DFT results

Calculations on Sn5Ge (F222) (-3% biaxial strain in the (001) plane) with PBEsol yield a density of states within about 0.2 eV of the Fermi level of 0.450 states/eV per atom, an energy relative to the unstrained cell of 15.88 meV/atom and a mean in-plane stress, positive in tension of -3.365 GPa.
With LDA, we obtain for Mn6GaSn (P-6m2) (+1.6% uniaxial strain along [0001]) a density of states within about 0.2 eV of the Fermi level of 1.512 states/eV per atom, a spin polarisation near the Fermi level of 58.47 % and a largest spin moment on one atom of 1.237 μB.